Crystal  Space group  Case  Method  d(C–N) for the nearest N atom among the neighbours of C and of its original site [Å]  C–N stretching force constant for the nearest N among the neighbors of C and of its initial site [eV/Å²]  Distance r(C–N) for the 2nd to 3rd nearest of the N atoms adjacent to C or to its site before relaxation [Å]  Spring constant for stretching between carbon and each of the 2nd through 3rd closest nitrogen atoms adjacent to it or to its initial position [eV/Å²]  Interatomic distance between C and the 4th nearest of the nitrogen atoms neighboring it or its starting position [Å]  Longitudinal spring constant between carbon and its 4th nearest nitrogen atom among the neighbors of its relaxed and initial positions [eV/Å²]
wurtzite AlN  P63mc  C on Al's site, neutral, 1 unpaired electron, C relaxed off the site  HSE06  1.48  13.0  1.49  12.2  2.75  0.3